DFT results

## FeAlF5(110) surface (Immm, no. 71), terminated by half a layer of F over F and FeAlF2
r2SCAN+U results
magnetic moment within the atomic spheres of the uppermost Fe atoms: 3.45 Bohr magnetons

## Co2C (Pnnm), (010) surface, ending in Co over C
DFT-r2SCAN results
magnetic moment within the atomic spheres of the uppermost Co atoms: 1.39 Bohr magnetons

## NiPt5(100) surface (P4/mmm, no. 123), terminated by half a layer of Pt over NiPt2
DFT-r2SCAN results
magnetic moment within the atomic spheres of the uppermost Pt atoms: 0.18 Bohr magnetons
magnetic moment within the atomic spheres of the uppermost Ni atoms: 1.18 Bohr magnetons

## CrAs(10-11) surface (P6_3/mmc, no. 194), terminated by half a layer of Cr over As
DFT-r2SCAN results
magnetic moment within the atomic spheres of the uppermost Cr atoms: 3.40 Bohr magnetons

## AgPdF6(111) surface (P-1, no. 2), terminated by 0.5 F (out of AgPdF2) over half a layer of F, half a layer of AgPdF2, half a layer of F, 2 F, AgPdF1.5 (out of AgPdF2) and 2 F
DFT-r2SCAN results
magnetic moment within the atomic spheres of the uppermost Ag atoms: 0.41 Bohr magnetons

## C10H12CuN4O4(010) surface (P2_1/c, no. 14), terminated by H over C, H, C, H, C and N
r2SCAN+rVV10 results
magnetic moment within the atomic spheres of the uppermost Cu atoms: 0.65 Bohr magnetons

## K2Mn(SO4)2·2H2O (P-1), (010) surface, ending in H over O
r2SCAN+U results
magnetic moment within the atomic spheres of the uppermost Mn atoms: 4.28 Bohr magnetons

## MgVO3(101) surface (Cmcm, no. 63), terminated by MgVO3 over MgVO3
r2SCAN+U results
magnetic moment within the atomic spheres of the uppermost V atoms: 0.68 Bohr magnetons

## MnFeO(BO3) (Pnma), (110) surface, ending in half a plane of O over B
r2SCAN+U results
magnetic moment within the atomic spheres of the uppermost Fe atoms: 3.36 Bohr magnetons
magnetic moment within the atomic spheres of the uppermost Mn atoms: 3.98 Bohr magnetons
magnetic moment within the atomic spheres of the uppermost O atoms: 0.05 Bohr magnetons

## Fe7Co(101) surface (P4/mmm, no. 123), terminated by half a layer of Fe over 2 Fe and FeCo
DFT-r2SCAN results
magnetic moment within the atomic spheres of the uppermost Fe atoms: 3.02 Bohr magnetons
magnetic moment within the atomic spheres of the uppermost Co atoms: 1.90 Bohr magnetons

## Zn3MnSe4(102) surface (I-42m, no. 121), terminated by Zn3MnSe4 over Zn3MnSe4
DFT-r2SCAN results
magnetic moment within the atomic spheres of the uppermost Mn atoms: 4.29 Bohr magnetons

## Li3SrMnN3 (R-3), (10-14) surface, ending in Li (out of LiN) over N (out of LiN) and Li
DFT-r2SCAN results
magnetic moment within the atomic spheres of the uppermost Mn atoms: 0.85 Bohr magnetons

## perovskite GdGaO3(001) surface, terminated by O over 2 O and Gd
DFT-r2SCAN results
magnetic moment within the atomic spheres of the uppermost Gd atoms: 6.83 Bohr magnetons

## alpha-Cu2P2O7(001) surface (C2/c, no. 15), terminated by Cu over 2 O
DFT-r2SCAN results
magnetic moment within the atomic spheres of the uppermost Cu atoms: 0.63 Bohr magnetons

## C20H28CoNa2O26(111) surface (P-1, no. 2), terminated by HO3 over CH5O
r2SCAN+U+rVV10 results
magnetic moment within the atomic spheres of the uppermost Co atoms: 2.63 Bohr magnetons

## Er3FeSi3(010) surface (C2/m, no. 12), terminated by Er3FeSi3 over Er3FeSi3
DFT-r2SCAN results
remark: 4f moments left out
magnetic moment within the atomic spheres of the uppermost Fe atoms: 2.58 Bohr magnetons

## CuGeO3(11-20) surface (R-3, no. 148), terminated by O over O and Ge
DFT-r2SCAN results
magnetic moment within the atomic spheres of the uppermost Cu atoms: 0.55 Bohr magnetons

## CrNb4S8 (P63/mmc), (0001) surface, ending in half a plane of Cr over 4 S
DFT-r2SCAN results
magnetic moment within the atomic spheres of the uppermost Cr atoms: 3.55 Bohr magnetons

## Ba3Ru2IrO9(10-11) surface (R-3m, no. 166), terminated by half a layer of BaO over Ba
DFT-r2SCAN results
magnetic moment within the atomic spheres of the uppermost Ru atoms: 1.02 Bohr magnetons

## wilkmanite (Ni3Se4), (001)-oriented surface, terminated by Se over Ni
DFT-r2SCAN results
magnetic moment within the atomic spheres of the uppermost Ni atoms: 0.10 Bohr magnetons

## Sr2Mn2O5(010) surface (Pbam, no. 55), terminated by half a layer of O over O and Mn
r2SCAN+U results
magnetic moment within the atomic spheres of the uppermost Mn atoms: 3.14 Bohr magnetons

## Co5Al4Ge(101) surface (P4/mmm, no. 123), terminated by CoAl over CoAl and CoGe
DFT-r2SCAN results
magnetic moment within the atomic spheres of the uppermost Co atoms: 1.46 Bohr magnetons

## V2Se3(10-1) surface (P2_1/m, no. 11), terminated by Se over Se and VSe
DFT-r2SCAN results
magnetic moment within the atomic spheres of the uppermost V atoms: 1.60 Bohr magnetons

## DyMnB4 (Pbam), (110) surface, ending in DyB over B
DFT-r2SCAN results
remark: 4f moments left out
magnetic moment within the atomic spheres of the uppermost Mn atoms: 2.06 Bohr magnetons

## Cs3Nb2Cl9(10-10) surface (P6_3/mmc, no. 194), terminated by half a layer of CsCl over 2 Cl, CsNb, Cl, 2 Cl, Cl, CsNb, 2 Cl and CsCl
r2SCAN+rVV10 results
magnetic moment within the atomic spheres of the uppermost Nb atoms: 0.55 Bohr magnetons

## Li2Cu2TeO6(10-1) surface (C2/m, no. 12), terminated by O over 2 O
DFT-r2SCAN results
magnetic moment within the atomic spheres of the uppermost Cu atoms: 0.61 Bohr magnetons

## CaMoF6(01-12) surface (R-3, no. 148), terminated by F over 2 F
r2SCAN+U results
magnetic moment within the atomic spheres of the uppermost Mo atoms: 1.03 Bohr magnetons

## La3MoO6(21-34) surface (R-3, no. 148), terminated by LaO over LaO and O
r2SCAN+U results
magnetic moment within the atomic spheres of the uppermost Mo atoms: 1.61 Bohr magnetons

## TiFe4Sn (F-43m), (100) surface, ending in half a plane of Sn over 2 Fe
DFT-r2SCAN results
magnetic moment within the atomic spheres of the uppermost Fe atoms: 2.96 Bohr magnetons
magnetic moment within the atomic spheres of the uppermost Ti atoms: 1.20 Bohr magnetons

## Cd2Mn3O8 (C2/m), (110) surface, ending in O over O and Cd
r2SCAN+U results
magnetic moment within the atomic spheres of the uppermost Mn atoms: 2.41 Bohr magnetons

## CuZrF6(100) surface (P-1, no. 2), terminated by half a layer of Cu over F
DFT-r2SCAN results
magnetic moment within the atomic spheres of the uppermost Cu atoms: 0.76 Bohr magnetons

## CuZnF4 (C2/c), (101) surface, ending in 2 F over CuZn
DFT-r2SCAN results
magnetic moment within the atomic spheres of the uppermost Cu atoms: 0.76 Bohr magnetons